Computed values

acetylacetone (enol) adsorbed on dried amorphous SiO2, with strained, exposed Si and 1.4 free OH per nm², coverage 0.69 per nm², intact
functional: r2SCAN+rVV10
remark: one small patch, and a learned potential made the glass; the surface is metastable, as it has a lower form; at best metastable, as a reacted form is lower in r2SCAN+rVV10
distortion energy of the surface on adsorption: 1.46 eV
E(adsorbate in adsorbed geometry) − E(relaxed free adsorbate): 0.92 eV
adsorbate-surface interaction energy E_int at the adsorbed geometry: -4.18 eV
nonlocal dispersion contribution to the adsorption energy: -0.48 eV

C2H4 on Si(111) terminated by one CH3 group per surface Si atom, coverage 0.87 per nm², intact
functional: r2SCAN+rVV10
remark: at best metastable, as a reacted form is lower in r2SCAN+rVV10
distortion energy of the surface on adsorption: 0.00 eV
E(adsorbate in adsorbed geometry) − E(relaxed free adsorbate): 0.00 eV
adsorbate-surface interaction energy E_int at the adsorbed geometry: -0.16 eV
nonlocal dispersion contribution to the adsorption energy: -0.10 eV
ΔZPE of adsorption: 0.02 eV
largest harmonic wavenumber of the adsorbed species: 3218 cm⁻¹